DFT results

Within HSE06, PdRbF3 (space group Pm-3m) is found to have a theoretical least direct gap of 4.03 eV.